1. a-In-Zn-O (cation ratio In:Zn = 1:2), In atom (bonded to 6 O; 3.49 Å from the defect) at interstitial H (charge -1; as a hydroxyl; nearest metals Zn at 2.5 Å, Zn at 2.5 Å, Zn at 2.6 Å, Zn at 2.6 Å and In at 2.7 Å): r2SCAN meta-GGA (remark: such values missed their lab check, which had only other elements; a learned potential made the glass; it may ionize in a larger cell; metals trap two of the electrons, and in HSE06 such forms are almost never as stable as charge +1) ¹¹⁵In quadrupolar coupling constant C_Q 285 MHz, asymmetry ηQ of the quadrupole coupling tensor 0.62
2. aqueous ligand substitution [CrF3(H2O)3] + F⁻ → [CrF4(H2O)2]⁻ + H2O: PBE0-D3(BJ)/SMD//B3LYP-D4 with no outer waters (remark: the same calculation in ωB97M-V/SMD missed its lab check; the method's mean absolute error on like measurements is 8.8 log units; a structure keeps a stray imaginary mode) log K for binding at 25 °C 15.2
3. beta-silicon nitride, N interstitial (N_i), charge +2, spin 1/2, about Cs symmetry, nucleus: Si with 4 N at 1.68 to 1.94 Å, 2.48 Å from the atom with the most spin: DD-PBE0 on HSE06 geometries spin density integrated over the atom's Voronoi cell 0.031 electrons
4. BNiTa [Cmcm], r2SCAN structure, axes c < a < b: HSE06 hybrid DFT ρ₀λ product along a (constant mean free path approximation) 13.7 ×10⁻¹⁶ Ω m², (ρ₀λ)_b, constant mean free path 41.4 ×10⁻¹⁶ Ω m², ρ₀λ product along c (constant mean free path approximation) 16.4 ×10⁻¹⁶ Ω m², resistivity-mean free path product ρλ in the constant-λ approximation (from the orientationally averaged conductivity) 18.9 ×10⁻¹⁶ Ω m²
5. a-SiO2 (4.1 OH/nm²), tricarbonyl(trimethylenemethane)ruthenium adsorbed on a full inhibitor layer of pivalic acid (bound by tBuCOOH + OH* → C5H9O2* + H2O; 2.8 per nm²), less one molecule per cell,, 1.45 nm² cell: transition-state theory on r2SCAN+rVV10 (remark: not checked against measurements; one patch of a glass that a learned potential made; the slab has a lower form; with estimated vibrations) Arrhenius activation energy Ea,des for desorption of the intact molecule, T = 250 °C 0.60 eV, log10 of the attempt frequency for molecular desorption in s⁻¹ at 250 °C 17.6, 150 °C rate constant for desorption as the intact molecule, as log10(k/s⁻¹) 10.3, 250 °C rate constant for desorption as the intact molecule, as log10(k/s⁻¹) 11.7, 350 °C rate constant for desorption as the intact molecule, as log10(k/s⁻¹) 12.7
6. pair of neutral Kr and Pd atoms in vacuum, lowest electronic state found, positive if the Pd end is positive: scalar-relativistic r2SCAN dipole moment function μ(R) at R = 0.3 Å -2.54 D, dipole moment function μ(R) at R = 0.35 Å 4.48 D, dipole moment function μ(R) at R = 0.4 Å -1.37 D, dipole moment function μ(R) at R = 0.45 Å 0.66 D, dipole moment function μ(R) at R = 0.5 Å 0.58 D, dipole moment function μ(R) at R = 0.6 Å 0.49 D
7. ZrB2 (zirconium diboride) [P6/mmm], AlB2-type structure, in shear on (11-22) along [-1-123], other stresses relaxed: r2SCAN meta-GGA volume strain εV under 1.4% applied shear strain 0.1 %, volume strain εV under 3.5% applied shear strain 0.2 %, volume strain εV under 7% applied shear strain 0.6 %, volume strain εV under 10.5% applied shear strain 1.0 %, volume strain εV under 14% applied shear strain 1.5 %, volume strain εV under 17.5% applied shear strain 2.2 %
8. a-In-Zn-O (cation ratio In:Zn = 1:5), O atom (bonded to 4 Zn; 3.34 Å from the defect) at interstitial H (charge -1; as H on metal; nearest metals Zn at 1.6 Å, Zn at 1.7 Å, Zn at 2.7 Å, Zn at 2.8 Å and In at 2.8 Å): LAK on r2SCAN geometries (remark: such values missed their lab check; a learned potential made the glass; usually not the lowest form at this charge) ¹⁷O NMR quadrupolar coupling parameter C_Q 2.94 MHz
9. otherwise hydrogen-covered silicon (001)-(2×1) surface, reaction SiH2Cl* + H* → SiH2* + HCl(g) (elimination from an adsorbed fragment; the group's Cl leaves with the other site's H, and its Si atom bonds to that site) at the two atoms of one dimer (Si-SiH2Cl and Si-H), 2.36 nm² cell: transition-state theory on ωB97M-V//r2SCAN+rVV10 with a CCSD(T) cluster correction (remark: not checked against measurements) base-10 logarithm of the rate constant (s⁻¹) at 400 °C, with the start of the path as the reference state -8.9, base-10 logarithm of the rate constant (s⁻¹) at 600 °C, with the start of the path as the reference state -3.9, base-10 logarithm of the rate constant (s⁻¹) at 800 °C, with the start of the path as the reference state -0.7, base-10 logarithm of the rate constant (s⁻¹) at 1000 °C, with the start of the path as the reference state 1.5
10. wurtzite AlN co-doped with Ca (25% of cation sites) and Si (25% of cation sites), stress-free, one quasi-random Al24Ca12Si12N48 cell: r2SCAN+rVV10 average Born effective charge of Al perpendicular to the c axis 2.61 e, mean c-axis Born effective charge of Al 2.73 e, average Born effective charge of Ca perpendicular to the c axis 2.21 e, mean c-axis Born effective charge of Ca 2.26 e, average Born effective charge of Si perpendicular to the c axis 3.14 e, mean c-axis Born effective charge of Si 3.11 e
11. Si–Si bond scission in Si(SiH3)2(OH)-SiH3 (Si cluster model) by aqueous F⁻ in the presence of NH4⁺, 3 further explicit waters, etchant at 1 mol/L, its parts already together, associative path: ωB97M-V/C-PCM//B3LYP-D4 (remark: this method missed its lab check; the change with temperature is unreliable) lg(k/s⁻¹) per bond from Eyring theory at 80 °C and c(preassociated etchant) = 1 mol/L 2.1
12. amorphous In-Ga-Zn oxide (In:Ga:Zn = 1:3:6), O atom (bonded to 1 In, 1 Ga and 2 Zn; 3.23 Å from the defect) at an O vacancy holding one H (charge +1; as H on metal; the missing O was bonded to 1 Ga and 3 Zn; nearest metals Ga at 1.7 Å, Zn at 2.1 Å, Zn at 2.4 Å, Zn at 2.8 Å and Zn at 3.3 Å): LAK on r2SCAN geometries (remark: such values missed their lab check; a learned potential made the glass) ¹⁷O NMR quadrupolar coupling parameter C_Q -2.74 MHz
13. an isolated pair of neutral Rb and Au atoms, lowest electronic state found, head-on collision, by centre-of-mass energy: scalar-relativistic PBE0 (remark: not checked against measurements) r_min(E = 1000 eV) 0.713 Å, r_min(E = 3000 eV) 0.520 Å
14. thermal ALD of TiSi2 on Si-terminated C54-TiSi2(111) from Ti(N(CH3)2)3Cp, then SiH2I2, doses: 10 Pa for 2 s then 100 Pa for 10 s, with 5 s purges: a mean-field microkinetic model on rev-vdW-DF2 (worse than guessing on published processes) (remark: this model missed its lab check; the model has no sink for the precursor's carbon, so any that stays limits growth; saturation is unsure, as dense layers rebuild the surface; no growth of TiSi2, with solid SiC favoured; that may be false, as this functional puts deposition too far uphill) net growth per cycle (GPC) of Si at 400 °C 0.00 atoms/nm², net growth per cycle (GPC) of Ti at 400 °C 0.00 atoms/nm²
15. gas-phase dissociative electron attachment e⁻ + Rh(OMe) → Rh⁻ + OCH3: B2GP-PLYP-D3(BJ)//ωB97X-D3(BJ) (remark: not checked against measurements; an atom's spin-orbit lowering may be too small) thermochemical onset at 0 K 1.51 eV
16. clean Si0.5Ge0.5(100) with the p(2×2) buckled-dimer reconstruction, one impact of a neutral 25 eV Ar atom, incident along the normal, on a line that passes 0.68 Å from Ge 4.4 Å below the top and 1.25 Å from Si 5.8 Å below the top, slab at 0 K, at the moment of the greatest force on the projectile: PBEsol on r2SCAN geometries (remark: not checked against measurements; one trajectory, not a mean) potential energy V (zero for the slab at rest with the projectile far away) 16.30 eV
17. SiC (silicon carbide) [P63mc], 4H polytype, in uniaxial strain normal to (11-20), lateral lattice held: r2SCAN meta-GGA strain energy at 1.2% tensile strain 2.3 meV per atom, strain energy at 3% tensile strain 14.4 meV per atom, strain energy at 6% tensile strain 54.4 meV per atom, strain energy at 9% tensile strain 115.7 meV per atom, strain energy at 12% tensile strain 194.0 meV per atom, strain energy at 15% tensile strain 285.4 meV per atom
18. amorphous In-Ga-Zn oxide (In:Ga:Zn = 2:3:1), O atom (bonded to 1 In and 2 Ga; 2.65 Å from the defect) at an O vacancy holding one H (charge +1; as H on metal; the missing O was bonded to 1 In, 2 Ga and 1 Zn; nearest metals Ga at 2.0 Å, Ga at 2.2 Å, Zn at 2.2 Å, In at 2.6 Å and Ga at 2.9 Å): LAK on r2SCAN geometries (remark: such values missed their lab check; a learned potential made the glass; includes a lasting rearrangement of the glass) ¹⁷O NMR quadrupolar coupling parameter C_Q 4.71 MHz
19. MgO [Fm-3m], in shear on (111) along [-1-12], other stresses relaxed: r2SCAN meta-GGA ρv² of the slowest elastic wave under 14% shear strain 57.6 GPa
20. fcc rhodium, interstitial O diffusion, path: the lowest for long-range travel: DFT (PBEsol) (remark: this method missed its lab check) migration barrier at a hydrostatic volumetric strain of -1.5% 1.508 eV, migration barrier at a hydrostatic volumetric strain of +1.5% 1.473 eV, Em at -2% biaxial (111) in-plane strain, most favourable orientation 1.379 eV, Em at +2% biaxial (111) in-plane strain, most favourable orientation 1.261 eV, Em under [100] uniaxial stress at -1% strain (most favourable orientation) 1.480 eV, Em under [100] uniaxial stress at +1% strain (most favourable orientation) 1.474 eV
21. a-SiN:H ([H] = 20 at.%, cell composition Si44N62H26), reaction Si-N + H2O → Si-OH + H-N of one molecule with one Si-N bond, at one 1.74 Å bond picked for a low transition state, with the attacked Si bonded to 4 N, and the leaving N to 1 H and 2 Si at angles of 115° and 124° to the bond: r2SCAN+rVV10 (remark: not checked against measurements; the glass is a bond-switching model) initial-state energy (molecule next to the bond) referenced to the free gas and the bare glass 0.03 eV
22. gaseous ZrH2Cl2⁺, doublet, rearranged, cation of: dichlorodihydridozirconium: ωB97X-D3(BJ) Hirshfeld spin density on each chlorine atom 0.02
23. GaAs(110), with one OH on each top Ga and one H on each top As, etch step *Ga + *AsH + HF(g) + HF(g) → *Ga-F + *AsH-H + HF(g) (HF splitting its H-F bond over Ga and AsH, with a second HF as the proton's relay), 1.35 nm² cell: HSE06-D3(BJ)//r2SCAN+rVV10 (remark: not checked against measurements; the surface is metastable, as it has a lower form) activation energy from the adsorbed state 2.70 eV, transition state energy with respect to the separated reactants 0.95 eV, reverse activation barrier relative to an intermediate 0.96 eV
24. WSi2 (tungsten disilicide) [I4/mmm], free-standing [100] NW (diameter 1.06 nm), 21 atoms per repeat, as W7Si14: PBEsol on rescaled r2SCAN geometries (remark: functionals differ widely on its moments; its moments gain little, and may vanish with more k-points) highest atom-resolved magnetic moment 0.00 Bohr magnetons
25. BF3 on wurtzite-type ZnO(10-10) bearing 3.0 singly coordinated OH, 3.0 bridging OH and 3.0 molecular H2O per nm², coverage 0.75 per nm², intact: r2SCAN+rVV10 shortest bond length between an B atom of the adsorbate and an O atom of the surface 1.48 Å, shortest O-H···F hydrogen bond length, from surface H to acceptor F 1.68 Å, largest B-F bond length change upon adsorption 0.123 Å
26. Ti(C2H7O7P2)(OH)(H2O)3²⁺ (aq), octahedral, singlet, ligand bound by 2 phosphoryl O, protonated at alcohol O and phosphoryl O ×3; ligand, in any protonation state: 1-hydroxyethane-1,1-diphosphonate: ωB97M-V/SMD//B3LYP-D4 with no outer waters lowest Wiberg bond order from Ti to the ligand's phosphoryl O 0.42, highest Wiberg bond order from Ti to the ligand's phosphoryl O 0.78, WBO(Ti–OH) 1.32, lowest Ti–OH2 Wiberg bond index 0.40, largest Wiberg index between titanium and any aqua ligand 0.44
27. gas-phase dissociative ionization e⁻ + BH(OtBu) → B(OtBu)⁺ (as loosely held pieces) + H + 2 e⁻: r2SCAN-D4//ωB97X-D3(BJ) (remark: not checked against measurements) thermochemical onset at 0 K 10.37 eV
28. pair of neutral C and Ca atoms in vacuum, lowest electronic state found, relative to the separate atoms: scalar-relativistic PBE0 (remark: not checked against measurements) energy relative to the separated atoms at R = 0.1 Å 8946.8 eV, energy relative to the separated atoms at R = 0.125 Å 6293.7 eV, energy relative to the separated atoms at R = 0.15 Å 4658.2 eV, energy relative to the separated atoms at R = 0.2 Å 2781.4 eV, energy relative to the separated atoms at R = 0.25 Å 1765.6 eV, energy relative to the separated atoms at R = 0.3 Å 1171.9 eV
29. F on O's site in amorphous In-Ga-Zn oxide (In:Ga:Zn = 4:1:1), at an O site originally bonded to Ga at 1.82 Å, In at 2.11 Å, In at 2.17 Å, Fermi level at the conduction band minimum, against ½F2 and ½O2: HSE06 hybrid DFT (remark: a learned potential made the glass; not checked against measurements; one site in one model) charged-state formation energy (q = +1) -1.33 eV, charged-state formation energy (q = -1) 1.66 eV
30. gaseous bis(1-dimethylamino-2-methyl-2-propoxo)germanium (Ge(dmamp)2), O atom (bonded to C and Ge; O-C 1.41 Å, O-Ge 1.85 Å), isolated molecule: r2SCAN on r2SCAN+rVV10 geometries Q_Bader of O (ground state) -1.22 e, final-state Bader charge of O, including the core-hole charge -0.72 e
31. ligand exchange [TaO(OH)3(H2O)2] + C3H6O3 → [Ta(C3H4O3)(OH)3(H2O)] + 2 H2O in water, ligand, in any protonation state: L-lactate: ωB97M-V/SMD//B3LYP-D4 with 12 explicit outer waters (remark: not checked against measurements, and ωB97M-V/SMD's mean absolute error on binding constants is 1.8 log units) log K value for the reaction at 25 °C 7.8, ΔrG° at 25 °C -44.4 kJ/mol
32. single Cl adatom on a WSe2 monolayer: r2SCAN+rVV10 adatom–Se bond length (shortest) at the lowest-barrier diffusion transition state 3.05 Å, adatom z coordinate at the saddle point of the easiest hop, with the clean surface's topmost atom at z = 0 2.45 Å, net Bader charge at the saddle point of the lowest-energy hopping path -0.48 e, size of the adatom's Hirshfeld spin moment at the activated state of the easiest hop 0.36 Bohr magnetons